DFT results

Si2Cl6 on bare low-quartz SiO2(0001) with siloxane bridges, 0.70 intact molecules per nm² / r2SCAN+rVV10 / surface deformation energy: 0.00 eV / ΔE_def of the adsorbate: 0.07 eV / interaction energy of adsorbate and substrate frozen in their adsorbed geometries: -0.49 eV / E_ads,nl (nonlocal dispersion part of the adsorption energy): -0.38 eV
SiH4 adsorbed on TiN(111), with a full layer of NH in the places of the next N, coverage 1.08 per nm², intact / r2SCAN+rVV10 (remark: an idealized termination) / surface deformation energy: 0.00 eV / ΔE_def of the adsorbate: 0.00 eV / interaction energy of adsorbate and substrate frozen in their adsorbed geometries: -0.21 eV / E_ads,nl (nonlocal dispersion part of the adsorption energy): -0.15 eV / ΔE_ZPE on adsorption: 0.03 eV / ω_max of the adsorbate (harmonic): 2232 cm^-1
SiMe3(NHSiMe3) adsorbed on bare CoSi2(111), ending in a Si-Co-Si trilayer, 0.91 intact molecules per nm² / r2SCAN+rVV10 / surface deformation energy: 0.00 eV / ΔE_def of the adsorbate: 0.04 eV / interaction energy of adsorbate and substrate frozen in their adsorbed geometries: -0.64 eV / E_ads,nl (nonlocal dispersion part of the adsorption energy): -0.51 eV
CF2 on m-HfO2(-111) bearing 2.3 singly coordinated OH, 2.3 bridging OH and 2.3 molecular H2O per nm², 0.76 intact molecules per nm² / r2SCAN+rVV10 (remark: at best metastable, as a reacted form is lower in r2SCAN+rVV10; a bond of the surface opens) / surface deformation energy: 1.62 eV / ΔE_def of the adsorbate: 0.65 eV / interaction energy of adsorbate and substrate frozen in their adsorbed geometries: -3.89 eV / E_ads,nl (nonlocal dispersion part of the adsorption energy): -0.27 eV / ΔE_ZPE on adsorption: 0.09 eV / ω_max of the adsorbate (harmonic): 1170 cm^-1
hexafluorobutadiene adsorbed on θ-TaN(0001), with a full layer of NH in the places of the next N, coverage 1.12 per nm², intact / r2SCAN+rVV10 (remark: an idealized termination) / surface deformation energy: 0.02 eV / ΔE_def of the adsorbate: 0.06 eV / interaction energy of adsorbate and substrate frozen in their adsorbed geometries: -0.59 eV / E_ads,nl (nonlocal dispersion part of the adsorption energy): -0.43 eV
octafluorocyclobutane adsorbed on bare Ir(111), 0.98 intact molecules per nm² / r2SCAN+rVV10 / surface deformation energy: 0.00 eV / ΔE_def of the adsorbate: 0.01 eV / interaction energy of adsorbate and substrate frozen in their adsorbed geometries: -0.47 eV / E_ads,nl (nonlocal dispersion part of the adsorption energy): -0.39 eV
H2O adsorbed on H-terminated Ge(100)-(2×1) with one H per dimer atom, 0.78 intact molecules per nm² / r2SCAN+rVV10 / surface deformation energy: 0.01 eV / ΔE_def of the adsorbate: 0.00 eV / interaction energy of adsorbate and substrate frozen in their adsorbed geometries: -0.27 eV / E_ads,nl (nonlocal dispersion part of the adsorption energy): -0.10 eV / ΔE_ZPE on adsorption: 0.04 eV / ω_max of the adsorbate (harmonic): 3844 cm^-1
SF6 adsorbed on fluorinated α-Al2O3(0001), with 15.3 bridging F per nm², coverage 0.73 per nm², intact / r2SCAN+rVV10 / surface deformation energy: 0.00 eV / ΔE_def of the adsorbate: 0.00 eV / interaction energy of adsorbate and substrate frozen in their adsorbed geometries: -0.24 eV / E_ads,nl (nonlocal dispersion part of the adsorption energy): -0.18 eV
TiF4 adsorbed on the bare (111) facet of Rh, 1.01 intact molecules per nm² / r2SCAN+rVV10 / surface deformation energy: 0.11 eV / ΔE_def of the adsorbate: 2.65 eV / interaction energy of adsorbate and substrate frozen in their adsorbed geometries: -3.68 eV / E_ads,nl (nonlocal dispersion part of the adsorption energy): -0.44 eV / ΔE_ZPE on adsorption: 0.00 eV / ω_max of the adsorbate (harmonic): 737 cm^-1
CH2 on Ru(0001)-(1×1)-H with H in fcc hollow sites, 0.99 intact molecules per nm² / r2SCAN+rVV10 (remark: a bond of the surface opens) / surface deformation energy: 1.81 eV / ΔE_def of the adsorbate: 0.34 eV / interaction energy of adsorbate and substrate frozen in their adsorbed geometries: -6.03 eV / E_ads,nl (nonlocal dispersion part of the adsorption energy): -0.18 eV / ΔE_ZPE on adsorption: 0.22 eV / ω_max of the adsorbate (harmonic): 2959 cm^-1
PH3 adsorbed on Si(100)-(2×1), with one F on each dimer atom, coverage 0.85 per nm², intact / r2SCAN+rVV10 / surface deformation energy: 0.06 eV / ΔE_def of the adsorbate: 0.02 eV / interaction energy of adsorbate and substrate frozen in their adsorbed geometries: -0.42 eV / E_ads,nl (nonlocal dispersion part of the adsorption energy): -0.15 eV / ΔE_ZPE on adsorption: 0.06 eV / ω_max of the adsorbate (harmonic): 2444 cm^-1
SiMe3(NMe2) adsorbed on a free monolayer of MoS2, 0.72 intact molecules per nm² / r2SCAN+rVV10 / surface deformation energy: 0.00 eV / ΔE_def of the adsorbate: 0.01 eV / interaction energy of adsorbate and substrate frozen in their adsorbed geometries: -0.55 eV / E_ads,nl (nonlocal dispersion part of the adsorption energy): -0.42 eV
thiophene adsorbed on amorphous Si3N4 with 4.3 NH2 and 4.3 NH per nm², coverage 0.86 per nm², intact / r2SCAN+rVV10 (remark: one small patch, and a learned potential made the glass; the surface is metastable, as it has a lower form) / surface deformation energy: 0.02 eV / ΔE_def of the adsorbate: 0.00 eV / interaction energy of adsorbate and substrate frozen in their adsorbed geometries: -0.57 eV / E_ads,nl (nonlocal dispersion part of the adsorption energy): -0.30 eV
atomic chlorine on the bare GaN(10-10) surface, areal density of adsorbates: 1.01 nm⁻² / r2SCAN+rVV10 / surface deformation energy: 0.78 eV / interaction energy of adsorbate and substrate frozen in their adsorbed geometries: -3.73 eV / E_ads,nl (nonlocal dispersion part of the adsorption energy): -0.11 eV / ΔE_ZPE on adsorption: 0.03 eV / ω_max of the adsorbate (harmonic): 400 cm^-1
Mo(CO)6 adsorbed on bare RuAl(110), coverage 1.00 per nm², intact / r2SCAN+rVV10 (remark: at best metastable, as a reacted form is lower in r2SCAN+rVV10) / surface deformation energy: 0.44 eV / ΔE_def of the adsorbate: 3.98 eV / interaction energy of adsorbate and substrate frozen in their adsorbed geometries: -8.23 eV / E_ads,nl (nonlocal dispersion part of the adsorption energy): -0.92 eV
NH3 on hydroxylated monoclinic ZrO2(001) with 7.5 bridging OH per nm², 0.93 intact molecules per nm² / r2SCAN+rVV10 / surface deformation energy: 0.34 eV / ΔE_def of the adsorbate: 0.01 eV / interaction energy of adsorbate and substrate frozen in their adsorbed geometries: -1.46 eV / E_ads,nl (nonlocal dispersion part of the adsorption energy): -0.18 eV / ΔE_ZPE on adsorption: 0.13 eV / ω_max of the adsorbate (harmonic): 3566 cm^-1
H2 adsorbed on a clean amorphous InGaZnO4 surface, 0.86 intact molecules per nm² / r2SCAN+rVV10 (remark: one small patch, and a learned potential made the glass) / surface deformation energy: 0.03 eV / ΔE_def of the adsorbate: 0.00 eV / interaction energy of adsorbate and substrate frozen in their adsorbed geometries: -0.26 eV / E_ads,nl (nonlocal dispersion part of the adsorption energy): -0.05 eV / ΔE_ZPE on adsorption: 0.09 eV / ω_max of the adsorbate (harmonic): 4180 cm^-1
MoOCl4 adsorbed on bare anatase TiO2(101), coverage 0.86 per nm², intact / r2SCAN+rVV10 (remark: partly dissociated, with a bond stretched by over 18%; at best metastable, as a reacted form is lower in r2SCAN+rVV10) / surface deformation energy: 2.19 eV / ΔE_def of the adsorbate: 2.65 eV / interaction energy of adsorbate and substrate frozen in their adsorbed geometries: -6.47 eV / E_ads,nl (nonlocal dispersion part of the adsorption energy): -0.56 eV / ΔE_ZPE on adsorption: 0.03 eV / ω_max of the adsorbate (harmonic): 1029 cm^-1
Hf(OtBu)4 adsorbed on bare W(110), coverage 0.67 per nm², intact / r2SCAN+rVV10 / surface deformation energy: 0.69 eV / ΔE_def of the adsorbate: 4.38 eV / interaction energy of adsorbate and substrate frozen in their adsorbed geometries: -8.39 eV / E_ads,nl (nonlocal dispersion part of the adsorption energy): -1.98 eV
InI3 adsorbed on the bare (111) facet of Cu, 1.14 intact molecules per nm² / r2SCAN+rVV10 (remark: partly dissociated, with a bond stretched by over 18%; at best metastable, as a reacted form is lower in r2SCAN+rVV10) / surface deformation energy: 0.05 eV / ΔE_def of the adsorbate: 3.00 eV / interaction energy of adsorbate and substrate frozen in their adsorbed geometries: -6.43 eV / E_ads,nl (nonlocal dispersion part of the adsorption energy): -0.81 eV / ΔE_ZPE on adsorption: 0.00 eV / ω_max of the adsorbate (harmonic): 106 cm^-1
EtI adsorbed on bare Co(0001), coverage 1.19 per nm², intact / r2SCAN+rVV10 (remark: at best metastable, as a reacted form is lower in r2SCAN+rVV10) / surface deformation energy: 0.07 eV / ΔE_def of the adsorbate: 0.04 eV / interaction energy of adsorbate and substrate frozen in their adsorbed geometries: -1.31 eV / E_ads,nl (nonlocal dispersion part of the adsorption energy): -0.44 eV
benzene adsorbed on bare NiSi(010), in the setting Pnma, whose b is the shortest axis, coverage 0.89 per nm², intact / r2SCAN+rVV10 (remark: the thin slab distorts; the surface is metastable, as it has a lower form) / surface deformation energy: 0.43 eV / ΔE_def of the adsorbate: 2.54 eV / interaction energy of adsorbate and substrate frozen in their adsorbed geometries: -4.50 eV / E_ads,nl (nonlocal dispersion part of the adsorption energy): -0.57 eV
Ru(EtCp)2 adsorbed on Si0.5Ge0.5(100)-(2×1), with one Cl on each dimer atom, 0.82 intact molecules per nm² / r2SCAN+rVV10 (remark: the gap nearly closes, so it's sensitive to the cell and method; one random arrangement of the alloy) / surface deformation energy: 0.00 eV / ΔE_def of the adsorbate: 0.04 eV / interaction energy of adsorbate and substrate frozen in their adsorbed geometries: -0.70 eV / E_ads,nl (nonlocal dispersion part of the adsorption energy): -0.50 eV
atomic O adsorbed on bare tetragonal W2N(001), of the β-Mo2N type, areal density of adsorbates: 0.68 nm⁻² / r2SCAN+rVV10 (remark: the surface is metastable, as it has a lower form) / surface deformation energy: 1.14 eV / interaction energy of adsorbate and substrate frozen in their adsorbed geometries: -7.83 eV / E_ads,nl (nonlocal dispersion part of the adsorption energy): -0.06 eV / ΔE_ZPE on adsorption: 0.08 eV / ω_max of the adsorbate (harmonic): 921 cm^-1
SF6 adsorption on clean Ia-3 Y2O3(111), 0.52 intact molecules per nm² / r2SCAN+rVV10 (remark: at best metastable, as a reacted form is lower in r2SCAN+rVV10) / surface deformation energy: 0.01 eV / ΔE_def of the adsorbate: 0.03 eV / interaction energy of adsorbate and substrate frozen in their adsorbed geometries: -0.53 eV / E_ads,nl (nonlocal dispersion part of the adsorption energy): -0.26 eV
H2O adsorbed on bare bixbyite In2O3(111), coverage 0.56 per nm², intact / r2SCAN+rVV10 / surface deformation energy: 0.07 eV / ΔE_def of the adsorbate: 0.06 eV / interaction energy of adsorbate and substrate frozen in their adsorbed geometries: -1.13 eV / E_ads,nl (nonlocal dispersion part of the adsorption energy): -0.11 eV / ΔE_ZPE on adsorption: 0.09 eV / ω_max of the adsorbate (harmonic): 3811 cm^-1